Calculated properties

According to PBE0-D3(BJ)//ωB97X-D3(BJ), the gas-phase dissociative electron attachment e⁻ + SnMe2(CF3) → SnMe(CF3)⁻ + CH3 (remark: not checked against measurements) has a thermodynamic threshold (T = 0 K) of 0.15 eV. At the r²SCAN+rVV10 on r²SCAN geometries level, an extra Mo atom in amorphous Nb2O5 (Fermi level at mid-gap) (remark: not checked against measurements; a learned potential made the glass) shows a most stable charge state of 6 e. According to PBEsol, wz-AlN with a cation-site Lu concentration of 8.33% ((0001) film, -2% biaxial strain, one Al₄₄Lu₄N₄₈ SQS) (remark: not checked against measurements) has a unit-cell edge length a of 3.101 angstrom and a lattice constant c of 5.089 angstrom. At the scalar-relativistic MP2 level, an isolated pair of neutral Be and Ru atoms (lowest electronic state found, relative to the separate atoms) (remark: not checked against measurements) shows an interaction energy ΔE_int at 1.5 Å of 0.050 eV, an interaction energy ΔE_int at 1.6 Å of -1.181 eV and an interaction energy ΔE_int at 1.8 Å of -2.193 eV. According to r²SCAN+rVV10, the reaction Al(CH3)3(g) → Al(CH3)2* + CH3* (dissociative adsorption; Al(CH3)2 goes to the P atom and CH3 to the In atom) at two bonded surface atoms (bare In and bare P) on clean (110)-oriented InP surface (slab area 1.47 nm² per cell) (remark: this method missed its lab check on barriers) has an activation energy from the adsorbed state of 0.47 eV, a ΔE‡ relative to separated reactants of -0.99 eV and a reverse activation barrier E_a,r of 0.32 eV. According to rev-vdW-DF2, the reaction Ir(CH₂CHCH₂)(CO)₃* + O* → Ir(CH₂CHCH)(CO)₃* + OH* on the Ir(111) surface (remark: this method puts whole depositions too far uphill; a bond is so stretched that an adsorbate may be little more than its pieces; a ligand is bound by another atom than usual) has a ΔE of reaction with adsorbates at infinite separation of 0.29 eV. At the r2SCAN level, P on the Si site at the (114)[1-10] symmetric tilt grain boundary in C11b WSi₂ (replacing silicon 0.2 Å from the grain-boundary plane, one solute atom for every 0.82 nm²) (remark: not checked against measurements) shows an impurity segregation energy with respect to a substitutional lattice site in bulk WSi₂ (negative if bound) of -0.48 eV. At the PBE0-D3(BJ)//ωB97X-D3(BJ) level, the gas-phase dissociation thiophene → C4H3S (SMILES [c]1ccsc1) + H (remark: not checked against measurements) shows a BDE(0 K) of 4.80 eV. According to r²SCAN+rVV10, polar orthorhombic (Pca21) ZrO2 with Ce on 6.25% of the cation sites, with the dopants filling adjacent cation planes in turn, normal to the polar phase's b axis (stress-free, Zr30Ce2O64 cell) has a mass density of 6.102 g/cm^3 and an effective polar vibrational mode frequency of 297 cm^-1. According to HSE06, a Sb substitutional adjacent to an interstitial C atom (Sb_Si–Cᵢ) in c-silicon (charge 0, spin 1/2, about Cs symmetry, nucleus: Si with 1 C at 1.77 Å and 2 Si at 2.29 Å, with the most spin) (remark: the isotropic part lacks core polarization) has a ²⁹Si Fermi contact term of -124 MHz and a b(²⁹Si) (A∥ = a + 2b) of -41.9 MHz. At the r²SCAN + SOC + Boltzmann transport level, C15 HfMo₂ (remark: the same calculation in r2SCAN missed its lab check) shows a resistivity due to electron-phonon scattering at 295 K of 12.1 uOhm cm, a resistivity due to electron-phonon scattering at 373 K of 15.6 uOhm cm and a resistivity due to electron-phonon scattering at 673 K of 29.2 uOhm cm. At the ωB97M-V//ωB97X-D3(BJ) level, the gas-phase dissociative ionization e⁻ + CoOF2 → CoF2⁺ + O + 2 e⁻ (remark: not checked against measurements; unsure, as CCSD(T) disagrees) shows a thermodynamic threshold (T = 0 K) of 12.66 eV. At the ωB97M-V//ωB97X-D3(BJ) level, the gas-phase dissociation GaCl(NMe2)⁻ → Ga(NMe2) + Cl⁻ (remark: not checked against measurements) shows a dissociation energy D_0 of 1.25 eV. At the r2SCAN level, a Zn atom (bonded to 4 O; 3.71 Å from the defect) at an O vacancy (charge 0; the missing O was bonded to 3 In and 1 Zn; nearest metals In at 1.5 Å, In at 2.0 Å, In at 2.4 Å, Zn at 2.5 Å and Zn at 3.1 Å) in InGaZnO₄ (amorphous) (remark: not checked against measurements; a learned potential made the glass; with the core hole its sign may differ) shows an initial-state zinc 1s core-electron binding energy minus its mean value in the film without defects of -0.41 eV and a ΔE_B(Zn 1s, initial state) with respect to the same site in the defect-free cell of 0.10 eV. According to harmonic transition-state theory on r²SCAN+rVV10//rev-vdW-DF2, the reaction Rh(MeCp)(chd)* + O* → Rh(MeCp)* + cyclo[CH(O)CHCH2CH2CHCH]* on Rh(211) (chd: 1,3-cyclohexadiene) (remark: the same calculation in rev-vdW-DF2 missed its lab check on barriers; the energy of spin polarization is rev-vdW-DF2's; the barrier may be too low, as DFT didn't follow the whole path; a lower minimum lies just before the saddle; DFT didn't follow the whole path; the slab's lower magnetic state isn't used) has a log10(k_f/s⁻¹) at 200 °C, per site at unit coverages of -3.7, a log10(k_f/s⁻¹) at 300 °C, per site at unit coverages of -0.9 and a log10(k_f/s⁻¹) at 400 °C, per site at unit coverages of 1.2. At the HSE06 level, P at the Si position adjacent to a N vacancy (P_Si–V_N) in β-silicon nitride (charge -1, spin 1/2, on the N site with 3 Si at a mean 1.74 Å, about C1 symmetry, nucleus: Si with 3 N at 1.80 to 1.81 Å, 2.69 Å from the atom with the most spin) (remark: this charge is never the stable one; the isotropic part lacks core polarization) shows a smallest-magnitude principal value of the ²⁹Si hyperfine tensor of -402 MHz, a ²⁹Si hyperfine parameter A_2 (principal values ordered by magnitude) of -406 MHz and a ²⁹Si principal hyperfine coupling constant of largest magnitude of -466 MHz. At the r²SCAN+rVV10 level, Pca21-phase ZrO₂ with lanthanum on 6.25% of its cation sites, 1.56% of its O sites vacant to compensate and a further 1.56% vacant without compensation (unstressed, one Zr₃₀La₂O₆₂ SQS, uniform polarization inversion, SA-type oxygen displacement across the cation planes, Pbcm structure on the path) (remark: an electronic state is unsure) shows a mean anion shift relative to the cation sublattice of 0.689 angstrom and an average effective charge carried by an anion during switching of -2.23 e. According to r²SCAN ΔSCF on r²SCAN+rVV10 geometries, an N atom (bonded to H and 2 C, and to Al of the surface) of intact adsorbed pyrrole on bare RuAl(110) (coverage 1.00 per nm²) (remark: its lab check passed, but had no case like this) has a N 1s core-level binding energy relative to E_F (calibrated against one experimental peak) of 399.62 eV. At the LDA level, aluminum–scandium co-doped tetragonal ZrO₂ (P42/nmc), on 3.12% and 3.12% of cation sites respectively, with 1.56% of O sites vacant as compensation (fully relaxed Zr₃₀AlScO₆₃ supercell, one special quasi-random structure) (remark: not checked against measurements) shows an ε_∞ (mean) of 5.51. At the r²SCAN ΔSCF level, a Ga atom (neighbours O at 1.82, 1.85 and 1.88 Å; H at 1.69 Å; nearest metal In at 2.98 Å; 1.69 Å from the defect) at an O vacancy holding one H (charge -1; as H on metal; the missing O was bonded to 1 In and 2 Ga; nearest metals Ga at 1.8 Å, In at 2.1 Å, Ga at 2.7 Å, In at 3.2 Å and Zn at 3.3 Å) in amorphous oxide with a metal composition of In:Ga:Zn = 2:1:1 (remark: not checked against measurements; a learned potential made the glass; it may ionize in a larger cell; metals trap two of the electrons, and in HSE06 such forms are almost never as stable as charge +1; includes a lasting rearrangement of the glass; without the cell's charged background, about 0.2 eV higher per unit of positive charge) shows a Ga 2p binding energy relative to the average for gallium in the defect-free film of 0.29 eV. According to B2GP-PLYP-D3(BJ)//ωB97X-D3(BJ), gaseous Mo(C4H6) (name: (butadiene)molybdenum) (remark: a ground state's spin is unsure) has an E_el(quintet) − E_el(triplet) of 0.09 eV. At the r²SCAN+rVV10 level, the reaction RuO4 → RuO3* + O* at a full inhibitor layer of benzotriazole (bound by benzotriazole → C6H5N3*; 1.9 per nm²), less one molecule per cell, on Ru(0001) (clean surface) (simulation cell cross-section 1.57 nm²) (remark: not checked against measurements) shows a ΔE_rxn (separated reactants → adsorbed products) of -5.20 eV. According to r²SCAN-D4//ωB97X-D3(BJ), the gas-phase EI fragmentation CF₃CH₂OH + e⁻ → [CF₃CHOH]⁺ + H + 2e⁻ (parent molecule: 2,2,2-trifluoroethanol) has a thermodynamic threshold (T = 0 K) of 12.18 eV. At the HSE06+rVV10 on r²SCAN+rVV10 geometries level, single Sn adatom on a free-standing pristine 1T-TiS₂ monolayer (remark: the same calculation in r2SCAN+rVV10 missed its lab check) shows an E_b at the lowest-energy site, relative to the free atom (positive = bound) of 3.15 eV and a transition-state energy for penetration relative to the free atom of 1.08 eV.